First-principles data

* bare W(110), one impact of a neutral 15 eV Ar atom, incident along the normal, aimed at a point 0.1 Å from the highest W atom, on a line that passes 0.10 Å from W at the top and 1.48 Å from W 2.1 Å below the top, slab at 0 K: r2SCAN molecular dynamics (remark: not checked against measurements; one trajectory, not a mean) reflected Ar kinetic energy 8.09 eV, E_f/E_i of the scattered Ar 53.9 %, angle of reflection θ_r of Ar relative to the normal 6 degrees, angle between the incident and final velocities of the scattered Ar 174 degrees
* amorphous InGaZnO4 of low density (4.75 g/cm³), Zn atom (bonded to 3 O; 2.60 Å from the defect) at interstitial H (charge -1; as a hydroxyl; nearest metals In at 2.5 Å, Zn at 2.6 Å, In at 2.8 Å, Zn at 2.8 Å and Zn at 2.8 Å): r²SCAN (remark: not checked against measurements; a learned potential made the glass; metals trap two of the electrons, and in HSE06 such forms are almost never as stable as charge +1; includes a lasting rearrangement of the glass; without the cell's charged background, about 0.2 eV higher per unit of positive charge; with the core hole its sign may differ) Zn 1s binding energy shift in the initial-state approximation, relative to the Zn mean in the pristine film 0.28 eV, initial-state ΔBE(Zn 1s) vs. the same atom without the defect -0.54 eV
* aqueous cleavage of the Al-O bond of Al(OH)2(H2O)-OSi(OH)3 (a cluster model of a silicate of Al) by oxalic acid, 3 added explicit waters, c(etchant) = 1 mol/L, via initial addition of the new group to the metal: LC-ωPBE-D3(BJ)/SMD//B3LYP-D4 (remark: this method missed its lab check; includes the metal's uptake of water; the metal may hold too few waters; forms with a further bridge, which can be much lower, were left out) Gibbs energy ΔG at 25 °C of the third intermediate referenced to the separated reactants (uncleaved bond, new ligand other than water at the metal centre) -58.5 kJ/mol, G(TS4) − G(separated reactants) for Al-O cleavage at 25 °C -35.5 kJ/mol, free energy of the product complex with respect to the isolated reactants at 25 °C -46.0 kJ/mol
* (111)-oriented CoSi₂ with a bare surface ending in the atomic planes Si, Co, Si, O atom (bonded to C; one of 4 alike) of intact adsorbed W(CO)6, surface coverage 0.91 nm⁻²: PBEsol ΔSCF on r2SCAN+rVV10 geometries (remark: its lab check passed, but had no case like this; partly dissociated, with a bond stretched by over 18%; at best metastable, as a reacted form is lower) O 1s binding energy (referenced to the Fermi level, calibrated to one measured line) 532.22 eV
* non-crystalline Si₃N₄ with 4.3 surface NH₂ and 4.3 surface NH per square nanometer, reaction [C5H7O2]* + Ru(chd)(CO)3 → [C5H7O2]Ru(chd)(CO)2* + CO (Ru(chd)(CO)3 = tricarbonyl(1,3-cyclohexadiene)ruthenium) at a full inhibitor layer of acetylacetone (enol) (bound by Hacac + NH2* → C5H7O2* + NH3; 3.4 per nm²), 1.16 nm² periodic slab, gas held at 10 Pa: transition-state theory on optB88-vdW//r2SCAN+rVV10 (remark: not checked against measurements; its edge-sharing tetrahedra may be unusually reactive; no saddle was found; one patch of a glass that a learned potential made; the products lie above the transition state; the slab has a lower form; with estimated vibrations) log10 of the reactive uptake coefficient at 250 °C -10.0
* CH₃OH* → CH₃O* + H* on Cp-precovered Mo(110) (2.3 Cp/nm²), lateral cell area: 1.75 nm²: rev-vdW-DF2 (remark: this method missed its lab check on clean surfaces' barriers; the barrier may be too high, as the path starts above the reactants' lowest state; the clean surface's cell may differ in width) transition-state energy relative to that on the clean surface, both referenced to the gas phase 0.26 eV
* aqueous reaction Si(NH₂)₂NH(SiH₂NH)₂ (ring cluster model of silicon nitride) + HF₂⁻ with Si–N cleavage at Si(NH₂)₂-NH, with 3 extra explicit water molecules and 1 M etchant, via an associative route: ωB97M-V/SMD//B3LYP-D4 (remark: this method missed its lab check; the change with temperature is unreliable; ωB97M-V's Si-N barriers are far below those from measured etch rates) Δ‡G at 80 °C (greatest increase from the reactants or any preceding local minimum) 58.5 kJ/mol, common logarithm of the transition-state theory (TST) rate per bond per second in 1 molar etchant at 80 °C 4.2
* TiN(111) with a mixed O/OH termination (O:OH = 2:1) filling all sites of the next N layer, C atom (in C5H14AlO; bonded to 3 H and C; one of 2 alike) of reacted AlMe2(OiPr) (turned into C5H14AlO (with H from the slab, on O)), surface coverage 1.08 nm⁻²: r2SCAN ΔSCF on r2SCAN+rVV10 geometries (remark: not checked against measurements; an idealized termination; other products may be lower) initial-state part of the C 1s shift (relative to C bonded to 3 H and C in gaseous AlMe2(OiPr), after adding the adsorbate-free surface's work function) 0.15 eV
* lone rhodium adatom at a B step on Rh(111) whose edge has tungsten in every second site: transition-state theory on RPBE with PBEsol's prefactor (remark: the same calculation in r2SCAN+rVV10 missed its lab check on barriers; the added element's arrangement is assumed) intralayer hop rate per path on the terrace, 25 °C 4.4e+07 s⁻¹, intralayer hop rate per path on the terrace, 100 °C 4e+08 s⁻¹, intralayer hop rate per path on the terrace, 250 °C 4.9e+09 s⁻¹, intralayer hop rate per path on the terrace, 400 °C 2e+10 s⁻¹
* H_i point defect near the interface of a-HfO₂ on a-InGa₃Zn₂O₈, 3.3 Å into the amorphous InGa3Zn2O8 from interface 2, bonded to 1 O at charge +1, bonded to 1 O at charge -1, Fermi level at the VBM of amorphous InGa3Zn2O8, against H2 molecules: HISS (remark: one site in one model; includes a wider rearrangement of the stack; the H stays a proton, with its electrons on the stack's own atoms; a charge may be bound only by the small cell; not checked against measurements) defect formation energy E_f for q = 0 1.00 eV
* cubic yttrium dodecaboride (Fm3̄m, No. 225), at the r2SCAN equilibrium geometry: HSE06 ρ₀ × λ, isotropic constant electron mean free path 18.7 ×10⁻¹⁶ Ω m²
* F/Si(100)-(2×1) with F-Si-Si-F dimers, etch step (*Ge)(*Si)SiF2 + F2(g) → (*Ge)SiF3 + *SiF (F2 breaking the Si-Si back bond; once the site has reacted with 1 F2; Ge in place of one of the site's Si neighbours), 1.18 nm² slab model: r2SCAN+rVV10 zero-point energy difference, product minus isolated reactants 0.08 eV